Calculated properties

rhombohedral yttrium oxyfluoride, migration of the silver interstitial, +1 charge state | DFT-HSE06 | 3D migration barrier 2.73 eV
fluorite-type strontium chloride, Vac_{Cl} migration, +1 charge state | DFT-r2SCAN | activation energy for one nearest-neighbor hop (3.50 Å) 0.21 eV
wurtzite gallium(III) nitride, migration of the cobalt interstitial, +1 charge state, unpaired electrons: 2 | RPA+ on r2SCAN's orbitals (remark: this method missed its lab check) | hopping barrier within the (0 0 1) plane 1.18 eV
rutile germania, migration of the silicon interstitial, +2 charge state | DFT-r2SCAN (remark: At the lowest form or the saddle a carrier is only weakly bound, and spreads over much of the supercell) | E_mig along [0 0 1] 1.77 eV | activation barrier for 3D migration (upper bound) 1.92 eV
zinc-blende cadmium telluride, migration of the fluorine interstitial, -1 charge state | CCSD(T) embedded in RPA+ (remark: this method missed its lab check) | 3D migration barrier 1.00 eV
tetradymite Bi2Te2S, Vac_{S} migration, ion charge: -2, path: the easiest | HSE06 on a learned potential's paths | migration barrier Em 1.45 eV
4H-silicon carbide, vacancy-assisted diffusion of substitutional sulfur on silicon sites, -2 charge state | DFT-HSE06 | barrier to migration along the (0 0 1) plane 4.64 eV | highest transition-state energy among solute hops 4.21 eV
BAs, Al migration by the interstitial mechanism, zinc-blende, charge +3 | RPA+ on r2SCAN's orbitals (remark: this method missed its lab check) | 3D migration barrier 2.06 eV